DFT results

* Ti9Zn3CN2 in P-3m1: DFT (LDA) density of states within about 0.4 eV of the Fermi level 0.678 states/eV per atom